Computed values

Ba2AuIn (P2_1/m, #11), 197Au Mössbauer spectroscopy
functional: r2SCAN
quadrupole splitting (Au): -4.50 mm/s
field gradient Vzz (Au): -42.1 ×10²¹ V/m²
field gradient's asymmetry (Au): 0.22

RhIr2Pt2 (C2/m, #12), 193Ir Mössbauer spectroscopy
functional: r2SCAN
quadrupole splitting (Ir): -0.21 mm/s
field gradient Vzz (Ir): -1.24 ×10²¹ V/m²
field gradient's asymmetry (Ir): 0.90

Zr3NiCuAuAl3 (P-6), 197Au Mössbauer spectrum
functional: r2SCAN
quadrupole splitting (Au): -1.14 mm/s
field gradient Vzz (Au): -10.7 ×10²¹ V/m²
field gradient's asymmetry (Au): 0.00

SrAuIn2 (Cmcm, #63), 197Au Mössbauer spectroscopy
functional: r2SCAN
quadrupole splitting (Au): -0.71 mm/s
field gradient Vzz (Au): -6.65 ×10²¹ V/m²
field gradient's asymmetry (Au): 0.11

ScIrAu2 (P4/mmm, #123), 197Au Mössbauer spectroscopy
functional: r2SCAN
quadrupole splitting (Au): 1.79 mm/s
field gradient Vzz (Au): 16.9 ×10²¹ V/m²
field gradient's asymmetry (Au): 0.10

LaIrGeN (P4/nmm, #129), 193Ir Mössbauer spectroscopy
functional: r2SCAN
quadrupole splitting (Ir): 1.83 mm/s
field gradient Vzz (Ir): 11.9 ×10²¹ V/m²
field gradient's asymmetry (Ir): 0.00

Rb2Hg2IrO6 (P-1, #2), 193Ir Mössbauer spectroscopy
functional: r2SCAN
quadrupole splitting (Ir): -6.57 mm/s
field gradient Vzz (Ir): -42.5 ×10²¹ V/m²
field gradient's asymmetry (Ir): 0.10

LiGd2IrO6 (P21/c), 193Ir Mössbauer spectrum
functional: r2SCAN
quadrupole splitting (Ir): 3.56 mm/s
field gradient Vzz (Ir): 22.7 ×10²¹ V/m²
field gradient's asymmetry (Ir): 0.33

Ta4AuC2S (P-6m2, #187), 197Au Mössbauer spectroscopy
functional: r2SCAN
quadrupole splitting (Au): -4.62 mm/s
field gradient Vzz (Au): -43.5 ×10²¹ V/m²
field gradient's asymmetry (Au): 0.00

HfAuZn2 (Cmcm), 197Au Mössbauer spectrum
functional: r2SCAN
quadrupole splitting (Au): 1.51 mm/s
field gradient Vzz (Au): 13.1 ×10²¹ V/m²
field gradient's asymmetry (Au): 0.75

Sc2PtAu (P4/mmm, #123), 197Au Mössbauer spectroscopy
functional: r2SCAN
quadrupole splitting (Au): 0.04 mm/s
field gradient Vzz (Au): 0.36 ×10²¹ V/m²
field gradient's asymmetry (Au): 0.00

CoIr3 (P6_3/mmc, #194), 193Ir Mössbauer spectroscopy
functional: r2SCAN
quadrupole splitting (Ir): 0.26 mm/s
field gradient Vzz (Ir): 1.61 ×10²¹ V/m²
field gradient's asymmetry (Ir): 0.45

La4Ag3Au2 (P-3m1, #164), 197Au Mössbauer spectroscopy
functional: r2SCAN
quadrupole splitting (Au): -0.59 mm/s
field gradient Vzz (Au): -5.59 ×10²¹ V/m²
field gradient's asymmetry (Au): 0.00

La3Au2In9 (Immm, #71), 197Au Mössbauer spectroscopy
functional: r2SCAN
quadrupole splitting (Au): 0.19 mm/s
field gradient Vzz (Au): 1.56 ×10²¹ V/m²
field gradient's asymmetry (Au): 0.92

HfTiAuIn (P4mm), 197Au Mössbauer spectrum
functional: r2SCAN
quadrupole splitting (Au): -2.59 mm/s
field gradient Vzz (Au): -24.4 ×10²¹ V/m²
field gradient's asymmetry (Au): 0.00

BiIrO4 (C2/c, #15), 193Ir Mössbauer spectroscopy
functional: r2SCAN
quadrupole splitting (Ir): 2.73 mm/s
field gradient Vzz (Ir): 16.8 ×10²¹ V/m²
field gradient's asymmetry (Ir): 0.58

AuScTe2 (P-42_1m, #113), 197Au Mössbauer spectroscopy
functional: r²SCAN+rVV10
quadrupole splitting (Au): 0.71 mm/s
field gradient Vzz (Au): 6.72 ×10²¹ V/m²
field gradient's asymmetry (Au): 0.00

La2Ni4AuAs3 (P-4m2, #115), 197Au Mössbauer spectroscopy
functional: r2SCAN
quadrupole splitting (Au): 1.34 mm/s
field gradient Vzz (Au): 12.6 ×10²¹ V/m²
field gradient's asymmetry (Au): 0.00

SrAgAuZn (R3m, #160), 197Au Mössbauer spectroscopy
functional: r2SCAN
quadrupole splitting (Au): 2.53 mm/s
field gradient Vzz (Au): 23.8 ×10²¹ V/m²
field gradient's asymmetry (Au): 0.00

AuAlTe2 (P4_2/m, #84), 197Au Mössbauer spectroscopy
functional: r²SCAN+rVV10
quadrupole splitting (Au): -5.10 mm/s
field gradient Vzz (Au): -47.9 ×10²¹ V/m²
field gradient's asymmetry (Au): 0.15

Mn2Rh3Ir2 (C2/m), 193Ir Mössbauer spectrum
functional: r2SCAN
quadrupole splitting (Ir): 0.21 mm/s
field gradient Vzz (Ir): 1.30 ×10²¹ V/m²
field gradient's asymmetry (Ir): 0.50

LaAuAl4Si2 (R-3m, #166), 197Au Mössbauer spectroscopy
functional: r2SCAN
quadrupole splitting (Au): 0.68 mm/s
field gradient Vzz (Au): 6.38 ×10²¹ V/m²
field gradient's asymmetry (Au): 0.00

Hf4Fe3Ir (Pmmm, #47), 193Ir Mössbauer spectroscopy
functional: r2SCAN
quadrupole splitting (Ir): 2.59 mm/s
field gradient Vzz (Ir): 16.4 ×10²¹ V/m²
field gradient's asymmetry (Ir): 0.37

ZrNiAu (I4mm, #107), 197Au Mössbauer spectroscopy
functional: r2SCAN
quadrupole splitting (Au): -1.64 mm/s
field gradient Vzz (Au): -15.5 ×10²¹ V/m²
field gradient's asymmetry (Au): 0.00

BaIr4B4 (P42/n), 193Ir Mössbauer spectrum
functional: r2SCAN
quadrupole splitting (Ir): -1.75 mm/s
field gradient Vzz (Ir): -11.2 ×10²¹ V/m²
field gradient's asymmetry (Ir): 0.29

La5Ir3Ga2 (I2_13, #199), 193Ir Mössbauer spectroscopy
functional: r2SCAN
quadrupole splitting (Ir): 6.72 mm/s
field gradient Vzz (Ir): 40.8 ×10²¹ V/m²
field gradient's asymmetry (Ir): 0.64

CuIrS2 (R-3m, #166), 193Ir Mössbauer spectroscopy
functional: r2SCAN
quadrupole splitting (Ir): 2.12 mm/s
field gradient Vzz (Ir): 13.8 ×10²¹ V/m²
field gradient's asymmetry (Ir): 0.00

V3RhAu (I4mm), 197Au Mössbauer spectrum
functional: r2SCAN
quadrupole splitting (Au): -1.67 mm/s
field gradient Vzz (Au): -15.7 ×10²¹ V/m²
field gradient's asymmetry (Au): 0.01

CaAuIn (P6_3/mmc, #194), 197Au Mössbauer spectroscopy
functional: r2SCAN
quadrupole splitting (Au): 3.50 mm/s
field gradient Vzz (Au): 33.0 ×10²¹ V/m²
field gradient's asymmetry (Au): 0.00

LaMgIr4 (F-43m, #216), 193Ir Mössbauer spectroscopy
functional: r2SCAN
quadrupole splitting (Ir): -3.40 mm/s
field gradient Vzz (Ir): -22.0 ×10²¹ V/m²
field gradient's asymmetry (Ir): 0.00

YMnIrGe2 (I-4m2, #119), 193Ir Mössbauer spectroscopy
functional: r2SCAN
quadrupole splitting (Ir): 0.69 mm/s
field gradient Vzz (Ir): 4.48 ×10²¹ V/m²
field gradient's asymmetry (Ir): 0.12

HgIrBr6 (C2/m, #12), 193Ir Mössbauer spectroscopy
functional: r²SCAN+rVV10
quadrupole splitting (Ir): -1.94 mm/s
field gradient Vzz (Ir): -11.8 ×10²¹ V/m²
field gradient's asymmetry (Ir): 0.65